PBE gives the neutral Ni self-interstitial (Ni_i) in fcc Ni (supercell size: 27 atoms, reference: pure elements) an E_f of 5.6 eV.
vdW-DF-cx predicts that a neutral Cs vacancy in CsSb2S4 in P-1 (28-atom cell, from the pure elements) (remark: doubtful: it includes the strain energy of another functional's geometry) has an E_f of 4.1 eV.
PBEsol gives a neutral F interstitial in RbBiF6 in R-3 (under +2% of biaxial strain in the (0001) plane, 24-atom cell, from the pure elements) (remark: doubtful: it includes the strain energy of another functional's geometry) an E_f of 0.7 eV.
MACE-MPA-0 (machine-learned potential) predicts that a neutral Si antisite on the Zr site (Si_Zr) in zircon-type ZrSiO4 (supercell size: 36 atoms, reference: pure elements) has an E_f of 6.4 eV.
r2SCAN gives a neutral vacant Hf site (Va_Hf) (site 2 of 2) in ordered HfGe0.5Si0.5O4 in I-4, No. 82 (supercell size: 24 atoms, reference: pure elements) (remark: doubtful: it includes the strain energy of another functional's geometry) an E_f of 19.5 eV.
r2SCAN gives a neutral vacant Na site (Va_Na) (site 2 of 2) in Na5C3N6 in Im-3m, No. 229 (supercell size: 28 atoms, reference: pure elements) (remark: doubtful: it includes the strain energy of another functional's geometry) an E_f of 3.8 eV.
r2SCAN gives a neutral Si antisite on the C site (Si_C) in Si4GeC3 in P-43m, No. 215 (supercell size: 32 atoms, reference: pure elements) an E_f of 0.9 eV.
revPBE gives a neutral N interstitial in Ti in Fm-3m (27-atom cell, from the pure elements) (remark: doubtful: it includes the strain energy of another functional's geometry) an E_f of -3.5 eV.
PBE+D3(BJ) gives a neutral Sn-on-S antisite (next to 2 Ge and 1 Si) in SnSiGe2S4Se4 in Pm (24-atom cell, from the pure elements) an E_f of 0.3 eV.
PBE predicts that a neutral vacant Si site (Va_Si) (site 3 of 5) in ordered WGe0.25Si1.75 in Amm2, No. 38 (supercell size: 24 atoms, reference: pure elements) has an E_f of 2.1 eV.
SevenNet-l3i5 (machine-learned potential) predicts that a neutral vacant Te site (Va_Te) in SnMgSTe in R3m, No. 160 (supercell size: 28 atoms, reference: pure elements) (remark: doubtful: it includes the strain energy of another functional's geometry) has an E_f of 1.2 eV.
PBEsol gives a neutral Ti vacancy in rutile TiO2 in P42/mnm (24-atom cell, O-rich) (remark: doubtful) an E_f of 5.7 eV.
PBEsol gives a neutral vacant W site (Va_W) in WSSe in P-3m1, No. 164 (supercell size: 24 atoms, reference: pure elements) (remark: doubtful: it includes the strain energy of another functional's geometry) an E_f of 5.4 eV.
rev-vdW-DF2 predicts that a neutral Si antisite on the Ta site (Si_Ta) (10-fold site) in Ta3GeSi5 in C2, No. 5 (supercell size: 27 atoms, reference: pure elements) (remark: doubtful: it includes the strain energy of another functional's geometry) has an E_f of 4.0 eV.
PBE predicts that a neutral H interstitial in TaGe2 in P3212 (27-atom cell, Ta-rich) has an E_f of 0.9 eV.
PBEsol gives a neutral vacant Pt site (Va_Pt) in a sheet of PtSe2 (supercell of 36 atoms, under platinum-rich conditions) an E_f of 3.3 eV.
PBE gives a neutral C vacancy in antiperovskite Sc3AlC in Pm-3m (40-atom cell, from the pure elements) an E_f of 1.8 eV.
MACE-MPA-0+D3(BJ) (machine-learned potential) predicts that a neutral vacant P site (Va_P) in Al3PAs2 in P3m1, No. 156 (supercell size: 24 atoms, reference: pure elements) has an E_f of 3.6 eV.
MACE-MPA-0+D3(BJ) (machine-learned potential) gives a neutral Zr vacancy in HfZrO4 in Pban (24-atom cell, from the pure elements) an E_f of 16.1 eV.
WC predicts that a neutral Cu interstitial in fluorite CdF2 in Fm-3m (24-atom cell, F-rich) (remark: doubtful: it includes the strain energy of another functional's geometry) has an E_f of 2.6 eV.
LDA gives a neutral vacant As site (Va_As) in In3P2As in P3m1, No. 156 (supercell size: 24 atoms, reference: pure elements) (remark: doubtful: it includes the strain energy of another functional's geometry) an E_f of 2.6 eV.
LDA gives a neutral Sn-on-Ge antisite (site 1 of 6) in SnSi2Ge3 in P3m1 (48-atom cell, from the pure elements) an E_f of 0.2 eV.
PBEsol predicts that a neutral vacant Si site (Va_Si) (site 1 of 4) in TiNbSi4 in Amm2, No. 38 (supercell size: 30 atoms, reference: pure elements) has an E_f of 0.0 eV.
WC predicts that neutral interstitial H (H_i) in hexagonal TaB2 ((0001) biaxial strain ε = +0.75%, 24-atom cell, B-rich limit) (remark: doubtful: it includes the strain energy of another functional's geometry) has an E_f of 2.3 eV.